DFT results

Within CCSD(T) embedded in RPA+, Zn migration by the interstitial mechanism in AlN (wurtzite, charge +2) (remark: this method missed its lab check) is found to have a migration energy barrier E<sub>m</sub> within the (0 0 1) plane of 0.94 eV.

Within r2SCAN, In interstitial migration in CdTe (q=+3) (remark: In r2SCAN a form with the displaced host atom further from the guest, or the host further rearranged, lies up to 0.6 eV below the lowest compact form; this method missed its lab check) is found to have a 3D migration barrier of 0.87 eV.

As interstitial migration in InP (q=+1) was studied in CCSD(T) embedded in RPA+ (remark: The lowest form's or the saddle's largest moves, in the smaller cell and then in HSE06, add up to over 0.8 Å, so HSE06's value is less sure; The region's orbitals weren't clearly set apart from the rest in both structures, so the two regions may not be alike), where its 3D migration barrier equals 0.61 eV.

Within r2SCAN, diffusion of the Ga<sub>Ta</sub>-v<sub>Ta</sub> complex in rock-salt TaC (remark: The lowest form has the vacancy as far from the guest as the definition allows, so they may repel, and be kept together only by the definition) is found to have a 3D migration barrier of 4.63 eV and a highest saddle-point energy for solute jumps of 0.83 eV.

Pt interstitial migration in corundum Al<sub>2</sub>O<sub>3</sub> (q=0) was studied in r2SCAN (remark: r2SCAN's barrier changed by +0.32 eV from the smaller supercell to the larger, so it may not be converged in the cell's size; this method missed its lab check), where its 3D migration barrier equals 1.25 eV.

W interstitial migration in ZnSe (q=+3, unpaired electrons: 3) was studied in r2SCAN, where its 3D migration barrier equals 1.39 eV.

Within HSE06, Sb interstitial migration in zircon-type HfSiO<sub>4</sub> (q=-1) is found to have a migration barrier E<sub>m</sub> in the [0 0 1] direction of 0.57 eV.

Ge interstitial migration in LaRh<sub>2</sub>Ge<sub>2</sub> (I4/mmm) (path: the easiest) was studied in r²SCAN on a learned potential's paths, where its barrier height for migration equals 0.40 eV.